First-principles data

We ran phonons alone in r2SCAN, at 300 K on tetragonal Os4ReZr5 (space group P4/m) and found that its electron λ_mfp (300 K, r2SCAN) is 50.5 nm.
When the (20-21) surface of hexagonal Ti6O12BN (space group P-6) is calculated with DFT (r2SCAN), the specific surface energy is 1.13 J/m2.
When monoclinic TaCOF7 (space group Cm) is calculated with hybrid DFT (HSE06), the calculated bandgap is 8.21 eV.
When trigonal Mg4Sc2N (space group P-3m1) is calculated with DFT (r2SCAN), the total magnetic moment per atom is 0.00 Bohr magnetons per atom.